DFT results

r2SCAN meta-GGA gives the neutral Va_N defect in Hf4BN3 (No. 221) a ΔM_tot per vacancy of 0.00 Bohr magnetons.
rev-vdW-DF2 predicts that Bi2AsS2 (No. 12) has a V/N of 25.8 A^3/atom.
HSE06 hybrid DFT predicts that Ba3Y2O6 (No. 64) has a theoretical smallest direct band-gap energy E_g,dir of 4.29 eV.
r2SCAN+rVV10 gives Sn7H (No. 164) a crystallographic density D_x of 5.46 g cm⁻³, a ΔE vs. competing phases of 56 meV atom⁻¹ and a cohesive energy (E_coh) of 3.27 eV/atom.
r2SCAN meta-GGA gives ordered Ta1.25Nb0.75C (No. 6) a theoretical electronic band gap of 0.00 eV.
r2SCAN meta-GGA gives the (13-41) surface of Li6CuAl2 (R-3m) a γ_surf of 0.81 J/m^2.
r2SCAN meta-GGA predicts that Ga3Mo6N4 (No. 187) has a shear elastic modulus of 121 GPa and a Young's modulus of 313 GPa.
HSE06 hybrid DFT predicts that Na2Ga2ThSi3O12 (No. 142) has a theoretical electronic band gap of 5.88 eV.
r2SCAN+rVV10 predicts that Ba4LaS5 (No. 87) has a net spin moment of 0.00 μB/atom.
r2SCAN meta-GGA predicts that Ta2VSnC2S2 (R-3m) has a ΔH_f of -0.68 eV/atom.
r2SCAN+rVV10 gives CsCuSc2Se4 (Cmcm) (elements: metals) a formation energy E_f of the most favorable swap defect between two different elements of 1.83 eV.
r2SCAN meta-GGA gives SnGeO3 (No. 162) a crystallographic density D_x of 3.81 g cm⁻³ and a cohesive energy (E_coh) of 4.79 eV/atom.